Calculated properties

H4NiO2Br2 in C2/m was studied in hybrid DFT (HSE06), where its formation energy per atom equals -1.1 eV/atom.
Within PET-OMAD-S (machine-learned potential), NbZrTa2Si2 in I4mm is found to have a formation energy per atom of -0.6 eV/atom.
FeMnPt3Ni4 in Imm2, No. 44 was studied in DFT (PBEsol), where its formation energy per atom equals -0.1 eV/atom.
Ca2PtPd in Fm-3m, No. 225 was studied in PET-OMAD-S (machine-learned potential), where its formation energy per atom equals -0.7 eV/atom.
Mg2AgAlS4 in I-42m was studied in r2SCAN+D3(BJ), where its formation energy per atom equals -1.3 eV/atom.
BaSrBiTaO6 in R3, No. 146 was studied in DFT (r2SCAN), where its formation energy per atom equals -2.8 eV/atom.
Within DFT (LDA), Zn2Sn2S3Se in Cm, No. 8 (remark: doubtful: it includes the strain energy of another functional's geometry) is found to have a formation energy per atom of -0.6 eV/atom.
Zn5S2SeTe2 in Cm, No. 8 was studied in PBEsol+D3(BJ), where its formation energy per atom equals -0.5 eV/atom.
YCuBC in P4/nmm, No. 129 was studied in PET-OMat-S (machine-learned potential), where its formation energy per atom equals -0.4 eV/atom.
Y2ScPt6Pd3 in C2/m, No. 12 was studied in BEEF-vdW, where its formation energy per atom equals -1.0 eV/atom.
Within DFT (r2SCAN), HfIn2Al in I-4m2 is found to have a formation energy per atom of -0.2 eV/atom.
Zr5Ru in Cmmm, No. 65 was studied in SG4, where its formation energy per atom equals -0.2 eV/atom.
Fe4TiSi3 in P4/mmm was studied in SevenNet-0 (machine-learned potential), where its formation energy per atom equals -0.6 eV/atom.
Within WC, Na2AgInSe2 in P-6m2 is found to have a formation energy per atom of -0.5 eV/atom.
KAgAsCl6 in C2, No. 5 was studied in PET-MAD-S 1.6 (machine-learned potential), where its formation energy per atom equals -1.0 eV/atom.
Within BLYP, GaB2NP2 in P3m1, No. 156 is found to have a formation energy per atom of -0.4 eV/atom.
In the lab, BaO (NaCl type, Fm-3m) shows a formation enthalpy of -553.5 kJ/mol (298 K). BaO in P63mc, No. 186 was studied in r2SCAN+D3(BJ)-ATM, where its formation energy per atom equals -2.7 eV/atom.
Within r2SCAN+SOC, SrIn4AgPd2 in Immm, No. 71 is found to have a formation energy per atom of -0.5 eV/atom.
Within DFT (r2SCAN), BaAuZnIn in R3m, No. 160 is found to have a formation energy per atom of -0.5 eV/atom.
Zn3Se2Te in C222, No. 21 was studied in PET-OMat-S+D3(BJ) (machine-learned potential), where its formation energy per atom equals -0.4 eV/atom.
Within hybrid DFT (HSE06), W2V3C5 in P-6m2 (remark: doubtful: it includes the strain energy of another functional's geometry) is found to have a formation energy per atom of -0.2 eV/atom.
MoV2C2 in R-3m, No. 166 was studied in vdW-DF-cx, where its formation energy per atom equals -0.3 eV/atom.
Cs2Rb2AuI3 in Cmmm, No. 65 was studied in PET-MAD-S 1.6+D3(BJ) (machine-learned potential), where its formation energy per atom equals -1.5 eV/atom.
Within DFT (PBEsol), RbInO2 in R3m, No. 160 is found to have a formation energy per atom of -1.6 eV/atom.
Within hybrid DFT (HSE06), AgCu2AlO4 in I-42m, No. 121 is found to have a formation energy per atom of -1.2 eV/atom.
Cu2AlGaI8 in C2, No. 5 was studied in hybrid DFT (HSE06), where its formation energy per atom equals -0.7 eV/atom.
Within vdW-DF, Rh2Ga2Sn in P-3m1, No. 164 is found to have a formation energy per atom of -0.3 eV/atom.
Within DFT (r2SCAN), Ca3Au2 in P-3m1, No. 164 is found to have a formation energy per atom of -0.7 eV/atom.
Within DFT (PBEsol), Li2CdSnS3Se in Cm, No. 8 is found to have a formation energy per atom of -0.8 eV/atom.
RbNaCdTe2 in I-4m2, No. 119 was studied in DFT (r2SCAN), where its formation energy per atom equals -1.0 eV/atom.
Within DFT (PBEsol), BaPb3SbSe2Br in Immm, No. 71 is found to have a formation energy per atom of -0.7 eV/atom.
Zn3CdGa2P2N8 in P1, No. 1 was studied in DFT (PBEsol), where its formation energy per atom equals -0.4 eV/atom.